Simulation summary

## the gas-phase dissociative electron attachment e⁻ + MgCp(SiMe3) → MgCp + SiMe3⁻
ωB97M-V//ωB97X-D3(BJ) results
remark: not checked against measurements
thermochemical threshold energy at 0 K: 1.67 eV

## otherwise unpassivated GaAs(110) surface, reaction AsH2C(CH3)3(g) + Cl* → AsHC(CH3)3* + HCl(g) (exchange with a surface group; the molecule's H atom bonds to the surface group's Cl atom, and the rest of the molecule stays on the surface) at a surface Ga atom, a neighbouring As bears H, 1.35 nm² cell
r2SCAN+rVV10 results
zero-point correction to the adsorption energy before reaction: 0.02 eV
zero-point correction to the reaction energy (from the separated reactants to the separated products): -0.06 eV

## cristobalite-like GeSe2 (I-42d, No. 122), Mn(i)
r2SCAN+rVV10 with HSE06 band edges results
remark: a lower state may be missing
zero phonon line (hole capture at charge 0): 1.24 eV
relaxation energy (hole capture at charge 0): 0.77 eV
mean phonon energy (hole capture at charge 0): 12 meV
lower bound on the Huang Rhys factor (hole capture at charge 0): 64.0
classical barrier to nonradiative capture (hole capture at charge 0): 0.07 eV

## (CH3)2NNH2* → N(CH3)2* + NH2* over Ru(0001) precovered with acetylacetonate at 2.5 nm⁻², 1.59 nm² cell, acac: acetylacetonate
harmonic transition-state theory on r2SCAN+rVV10//rev-vdW-DF2 results
remark: the same calculation in rev-vdW-DF2 missed its lab check on clean surfaces' barriers; may be too fast, as any rise to the separated fragments isn't counted
log10 of the forward rate constant in s⁻¹ (200 °C): 8.5
log10 of the forward rate constant in s⁻¹ (300 °C): 9.4
log10 of the forward rate constant in s⁻¹ (400 °C): 10.0

## an extra Ir atom in amorphous silicon oxycarbide with 9% C and no H, charge +1, Fermi level at mid-gap, mean over cells' lowest sites
r2SCAN+rVV10 on r2SCAN geometries results
remark: not checked against measurements; the glass is a bond-switching model
solution energy (against bulk Ir): 3.81 eV
solution energy (against a free Ir atom): -3.77 eV

## a-InGaZnO4 obtained at a quenching rate of 270 K ps⁻¹, O atom (neighbours Ga at 1.88 Å (which has 5 O), In at 2.01 Å (5 O), In at 2.09 Å (6 O)), defect-free, quenched sample 8, rearranged to a lower form, 1 eV broadening, energy scale calibrated to ZnO's measured peak
LAK with a full core hole on r2SCAN geometries results
remark: not checked against measurements; a learned potential made the glass
peak cross-section of the O K-edge absorption (1st of 4 peaks): 0.57 Mb
peak cross-section of the O K-edge absorption (2nd of 4 peaks): 0.78 Mb
peak cross-section of the O K-edge absorption (3rd of 4 peaks): 0.74 Mb
peak cross-section of the O K-edge absorption (4th of 4 peaks): 0.43 Mb

## Re_Ta in a-Cu50Ta50, mean over sites
RPBE on r2SCAN geometries results
remark: not checked against measurements; a learned potential made the glass; only 2 sites gave a value
substitution energy (against bulk Re and bulk Ta): -0.11 eV

## gaseous TeMe(vinyl), name: methyl(vinyl)tellurium
binary-encounter-Bethe (BEB) theory on G0W0 levels//ωB97X-D3(BJ) results
remark: not checked against measurements
electron-impact ionization rate coefficient (Maxwellian electrons, kT = 2 eV): 1.1e-15 m³/s
electron-impact ionization rate coefficient (Maxwellian electrons, kT = 3 eV): 6e-15 m³/s
electron-impact ionization rate coefficient (Maxwellian electrons, kT = 5 eV): 2.9e-14 m³/s
electron-impact ionization rate coefficient (Maxwellian electrons, kT = 10 eV): 1.2e-13 m³/s

## SiH2Cl2 on the α-Al2O3(1-102) facet, hydroxylated with 4.1 terminal and 4.1 bridging OH per nm², coverage 0.82 per nm², reacted: split into SiH2Cl (on O) and Cl (on Al), 1 Si-Cl bond opened
RPBE-D3//r2SCAN+rVV10 results
remark: not checked against measurements; other products may be lower
reactive adsorption energy from the gas (negative if exothermic): -1.47 eV

## adsorbate-free Pd(111) surface, ordered monolayer of the thiol C4H10S (R-SH → RS* + ½ H2, R = butyl), 4.36 molecules per nm², 2 per cell
rev-vdW-DF2 results
remark: this kind of calculation missed its lab check; r2SCAN+rVV10's magnetism here may be an artefact; such tilts were far too large
mean tilt of the tails from the surface normal: 44.5 degrees

## Ga-Zn-O in the amorphous phase (Ga:Zn at. ratio 1:5), O atom (neighbours Ga at 1.87 Å (which has 4 O), Zn at 1.99 Å (4 O), Zn at 2.01 Å (3 O), Zn at 2.05 Å (5 O); 3.15 Å from the defect) at an O vacancy holding one H (charge +1; as H on metal; the missing O was bonded to 2 Ga and 1 Zn; nearest metals Ga at 1.7 Å, Zn at 2.0 Å, Ga at 2.9 Å, Zn at 3.1 Å and Ga at 3.4 Å)
HSE06 on r2SCAN geometries results
remark: such values missed their lab check; a learned potential made the glass
quadrupole coupling C_Q of ¹⁷O: 1.77 MHz
field-gradient asymmetry η: 0.08

## cubic indium phosphide (InP) (F-43m, No. 216), In primary knock-on atom (PKA), bonded to 4 P, 144-atom cell at 0 K, kicked about 3° off [111], 3° from pointing at a bonded neighbour, on a line that passes 0.1 Å from the P atom 2.5 Å ahead, one trajectory after a recoil of 11.9 eV
RPBE on r2SCAN geometries results
remark: not checked against measurements
potential energy over the perfect crystal's (at the trajectory's highest frame): 9.11 eV

## rock salt AlN with Ga on 4.17% of the cation sites and La on 4.17% of the cation sites, stress-free, one quasi-random Al44Ga2La2N48 cell
r2SCAN+rVV10 results
remark: this method missed its lab check
energy relative to the wurtzite phase: 440.5 meV per formula unit

## otherwise H-saturated Si(110) surface, band of the bend of SiH bonded to three Si (the lower in wavenumber of 2 such; 2 modes per cell) at the reacting site after the step Ge2H6(g) → GeH3* + GeH3* (at two bonded surface atoms (bare Si and bare Ge)), 1.3 nm² cell
PBEsol results
remark: not checked against measurements; the product may have lower forms; rough, from few k-points
infrared intensity (per cell, summed over both in-plane directions): 470 km/mol

## otherwise H-terminated C(111) diamond surface, reaction CH3* + H* → CH4(g) (recombinative desorption) at two neighbouring top atoms (C-CH3 and C-H), 0.88 nm² cell
HSE06-D3(BJ)//r2SCAN+rVV10 results
remark: not checked against measurements; a structure isn't fully relaxed
reaction energy (to the adsorbed products, before desorption): 3.22 eV
desorption energy of the gaseous product: 0.15 eV

## m-ZrO2, C(O)-Y(Zr) pair, charge +2, spin 1/2, on the O site with 3 Zr at a mean 2.09 Å, about C1 symmetry, nucleus: Zr with 6 O at 2.04 to 2.32 Å and 1 C at 2.54 Å, 2.54 Å from the atom with the most spin
DD-PBE0 on HSE06 geometries results
remark: the isotropic part is numerically unsure by about 3 MHz; the isotropic part lacks core polarization
isotropic ⁹¹Zr hyperfine coupling a: -41.3 MHz